Calculated properties

r2SCAN meta-GGA gives La8FeAg2 (space group C2/m, No. 12) an electronic density of states at the Fermi level N(E_F) of 0.96 per eV per atom.
r2SCAN meta-GGA predicts that Ir2ZnSn (space group I4/mmm, No. 139) has an electronic density of states at the Fermi level N(E_F) of 0.25 per eV per atom.
r2SCAN meta-GGA gives Y3Ir2 (space group R-3c, No. 167) an electronic density of states at the Fermi level N(E_F) of 0.50 per eV per atom.
r2SCAN meta-GGA predicts that Ti2Ta6V (space group C2/m) has an electronic density of states at the Fermi level N(E_F) of 1.36 per eV per atom.
r2SCAN meta-GGA predicts that LaOsSi (space group P4/nmm) has an electronic density of states at the Fermi level N(E_F) of 0.72 per eV per atom.
r2SCAN meta-GGA predicts that Y4ZrPd15 (space group P4/mmm, No. 123) has an electronic density of states at the Fermi level N(E_F) of 0.27 per eV per atom.
r2SCAN meta-GGA predicts that Nb3P (space group I-4, No. 82) has an electronic density of states at the Fermi level N(E_F) of 0.65 per eV per atom.
r2SCAN meta-GGA gives ordered YTe0.2S0.8 (space group C2/m, No. 12) an electronic density of states at the Fermi level N(E_F) of 0.46 per eV per atom.
r2SCAN meta-GGA gives CuInGa5 (space group P4/mmm, No. 123) an electronic density of states at the Fermi level N(E_F) of 0.39 per eV per atom.
r2SCAN meta-GGA gives Ti3MoNi (space group Cmcm) an electronic density of states at the Fermi level N(E_F) of 0.82 per eV per atom.
r2SCAN meta-GGA gives Ag3Au6Ge (space group P21/m, No. 11) an electronic density of states at the Fermi level N(E_F) of 0.30 per eV per atom.
r2SCAN meta-GGA predicts that V6FeIr (space group Amm2, No. 38) has an electronic density of states at the Fermi level N(E_F) of 0.59 per eV per atom.
r²SCAN+U predicts that MgZn2Fe3O8 (space group R-3m, No. 166) has an electronic density of states at the Fermi level N(E_F) of 0.43 per eV per atom.
r2SCAN meta-GGA gives Ba2Zn3 (space group R-3m, No. 166) an electronic density of states at the Fermi level N(E_F) of 0.85 per eV per atom.
r2SCAN meta-GGA predicts that CaMg2Rh2 (space group P4/mbm, No. 127) has an electronic density of states at the Fermi level N(E_F) of 0.30 per eV per atom.
r2SCAN meta-GGA gives Cs2NaCdF6 (space group Fm-3m, No. 225) an electronic density of states at the Fermi level N(E_F) of 0.64 per eV per atom.